Simulation summary

ZrVSe2Te2 (P2/m); r²SCAN+rVV10; mean distance between the vanadium site and the 6 closest atoms: 2.692 Å
monoclinic CaAs<sub>3</sub> (C2/m); r2SCAN; ρ<sub>calc</sub>: 4.699 g/cc; average nearest-neighbor distance: 2.580 Å; a: 9.097 Å; lattice parameter b: 7.625 Å; length of lattice vector c: 5.836 Å; lattice angle β of the conventional cell: 112.4 degrees; vs expt.: CaAs3 (CaP3 type, P-1): density 4.78 g/cm³ (X-ray density, X-ray diffraction)